Computed values

ordered LiIn0.5Ga0.5S2 [I-4], at 8 gigapascals | r2SCAN | static k value 7.2
KBe2BO3F2 [R32], under biaxial strain of -1.5% in the (10-10) plane | PBEsol | static k value 5.6
FrLuSe2 [P63/mmc] | r2SCAN | static k value 12.0
calcium zinc oxysulfide [P63mc], -0.75% uniaxial strain parallel to [11-20] | r2SCAN | static k value 10.2
Sr2AlAsO6 [Fm-3m], +2% uniaxial strain along [111] | PBEsol (remark: doubtful) | static k value 19.2
aluminium tantalate [F-43m] | PBEsol | static k value 3.6
strontium selenate [I41/a], under biaxial strain of -0.75% in the (001) plane | PBEsol | static k value 9.9
ordered YNaSTe0.5Se0.5 [Amm2] | PBEsol (remark: doubtful) | static k value 21.6
Ag2InBS4 [I-4], +1% biaxial strain in the (001) plane | PBEsol (remark: doubtful) | static k value 11.2
MgAl2TiO6 [R3] | PBEsol | static k value 14.9
MgGeAsP [I212121] | r²SCAN+D3(BJ) | static k value 11.2
SrPbTeO6 [P312] | PBEsol | static k value 11.0
K2Ag2TiSe4 [C222] | PBEsol | static k value 11.6
RbScGeBr2Cl4 [C2] | PBEsol | static k value 10.7
Al7As5Sb2 [R3m] | PBEsol (remark: doubtful) | static k value 12.3
ordered MgS0.8Te0.2 [I-4m2], under biaxial strain of -2% in the (001) plane | PBEsol | static k value 7.1
TiSiC2 [R3m], under biaxial strain of -1% in the (0001) plane | r2SCAN | static k value 18.7
SrAlInSnO6 [R3], under biaxial strain of -1% in the (11-20) plane | r2SCAN | static k value 8.9
NaLiSe [P4/nmm] | PBEsol | static k value 10.1
NiAs-type barium monoxide, -1.2% uniaxial strain parallel to [1-100] | PBEsol | static k value 26.1 [measured: unstrained BaO (Fm-3m): static permittivity 34 (at 248 and 333 K, 600 MHz)]
LaLu5WO12 [P1] | r2SCAN | static k value 24.3
Rb2PdH6 [Fm-3m] | r2SCAN | static k value 5.3
LiTlGeF6 [P312] | PBEsol | static k value 8.1
CaMgAsO4F [C2/c], at 8 gigapascals | r2SCAN | static k value 9.3
NaKHgTe [F-43m] | PBEsol | static k value 18.2
Zn4AsPN6 [Cm], +2% biaxial strain in the (010) plane, other dimensions held | PBEsol | static k value 12.1
CdZn5SSe5 [Pm] | r2SCAN | static k value 9.5
Be3Zn3S5Se [P3m1], under biaxial strain of -2% in the (0001) plane | PBEsol | static k value 8.3
Li3BrICl [Cc] | PBEsol | static k value 5.0
ordered CsSnTe2.5S0.5 [P1] | r2SCAN (remark: doubtful) | static k value 15.9
MgIn2SnN4 [I-42m] | r²SCAN+D3(BJ)-ATM (remark: doubtful) | static k value 11.4
CsAgHfF6 [P312] | PBEsol | static k value 7.2